According to r2SCAN, BiIn<sub>2</sub>Ba<sub>6</sub> in Immm has a formation energy of -0.55 eV per atom.